- α-cristobalite SiO2 (101) with a trimethylsiloxy grafting density of 2.4 nm⁻² and a surface OH density of 2.4 nm⁻², C atom (in a molecule with no bond to the surface; bonded to 3 H and C; one of 6 alike) of intact adsorbed Mo(NtBu)2(NMe2)2, adsorption density 0.61 nm⁻²: HSE06 ΔSCF on r2SCAN+rVV10 geometries (remark: not checked against measurements; one of several forms of this termination) core-level C 1s binding-energy shift (relative to C bonded to 3 H and C in gaseous Mo(NtBu)2(NMe2)2) -0.60 eV
- interstitial La atom in low-density a-SiO2, averaged over the lowest-energy site in each cell: r²SCAN (remark: not checked against measurements; the glass is a bond-switching model) E(+/2+) - E_VBM 2.01 eV, E(0/+) - E_VBM 4.92 eV
- the gas-phase ligand exchange MoO2I2 + SiCl4 → MoO2ClI + SiCl3I: r2SCAN-D4//ωB97X-D3(BJ) (remark: not checked against measurements) 298 K reaction enthalpy 20.4 kJ/mol
- β-Si3N4(0001) with 6.0 F and 6.0 NH per nm², O atom (bonded to N and Si of the surface) of adsorbed atomic O, adsorption density 0.67 nm⁻²: PBEsol ΔSCF on r2SCAN+rVV10 geometries (remark: not checked against measurements; a bond of the surface opens) O 1s binding energy shift relative to O bonded to 2 H in gas-phase H2O -2.12 eV
- hydroxylated monoclinic HfO2(-111), with 2.3 terminal OH and 2.3 bridging OH per nm², band of the antisymmetric C-H stretch of CH3 bonded to C (2 modes per cell) at the reacting site after the step O-H* + Ru(EtCp)(dmpd) → O-Ru(EtCp)* + Hdmpd (dmpd = 2,4-dimethylpentadienyl), 1.3 nm² cell: PBEsol (remark: not checked against measurements; the product may have lower forms) IR intensity per cell with the field normal to the surface 1.1 km/mol
- MgAl2O4 spinel (Fd-3m), Y on Mg's site, in the growth that favours it most, with chemical potentials relative to the elements of -1.83 eV for Y and -0.74 eV for Mg: r2SCAN with HSE06 band edges + a polaron self-interaction correction (remark: not checked against measurements) formation energy E_f of the defect with charge 0 for a Fermi level at the top of the valence band 3.84 eV
- O interstitial near the Al2O3/GaN(0001) interface, 3.8 Å into the amorphous Al2O3 from interface 1, the Ga face, (0001), of GaN against Al2O3, bonded to 2 Al + 1 Ga at charge 0, bonded to 2 Al + 1 Ga at charge -2: r²SCAN (remark: one site in one model; includes a wider rearrangement of the stack; the defect moves or rebonds away from this site; the same calculation in HSE06 missed its lab check) U_eff = E(q+1) + E(q−1) − 2E(q) at q = -1 -0.37 eV
- fluorinated (10-10) facet of wurtzite-phase ZnO carrying 11.9 F per square nanometre, ligand transfer F* + BFCl2 → Cl* + BF2Cl, which hands Cl to a top Zn atom (originally bonded to 4 F and 1 O), cell area 1.34 nm²: transition-state theory on r2SCAN+rVV10 (remark: this method missed its lab check on barriers; a barrierless path may exist; the surface is metastable, as it has a lower form) log10 of the surface reaction rate constant in s⁻¹ at 150 °C, from the adsorbed state 12.0